With HSE12s, we obtain for NbVCN (P$\bar{6}$m2) a net magnetic moment μ of 0.38 μB/atom.
With LDA (VWN), we obtain for Rh3NiGa2 (P-3m1) (+2.25% shear strain between [0001] and [11-20]) a net magnetic moment μ of 0.00 μB/atom.
Calculations on LaBiRuAlO6 (R3) (at 12 GPa) with BEEF-vdW yield a net magnetic moment μ of 0.10 μB/atom.
Calculations on MnFeAs$_4$ (P2/m) with DFT (PBEsol) yield a net magnetic moment μ of 0.17 μB/atom.
With DFT (PBEsol), we obtain for TiVNi2Si4 (P4/mmm) a net magnetic moment μ of 0.09 μB/atom.
With HSE06 hybrid DFT, we obtain for NiMn (R$\bar{3}$m) a net magnetic moment μ of 2.42 μB/atom.
Calculations on anti-ThCr2Si2-type Gd$_2$BiO$_2$ ((001) biaxial strain, ε = -2%) with DFT (PBEsol) yield a net magnetic moment μ of 2.79 μB/atom.
Calculations on β-erbium dihydride (No. 225) with LDA+U yield a net magnetic moment μ of 0.82 μB/atom.
With r²SCAN+SOC, we obtain for TiFe$_2$Sn (Fm$\bar{3}$m) (cell parameters taken from TiRu$_2$Sn) (remark: doubtful) a net magnetic moment μ of 0.92 μB/atom.
Calculations on InGaAlVAs$_4$ (Pm) with LMBJ yield a net magnetic moment μ of 0.25 μB/atom.
Calculations on HfV$_3$S$_3$Se$_5$ (Pm) with HISS yield a net magnetic moment μ of 0.29 μB/atom.
Calculations on Mn$_7$Ir (I4/mmm) with r2SCAN meta-GGA (remark: doubtful) yield a net magnetic moment μ of 0.49 μB/atom.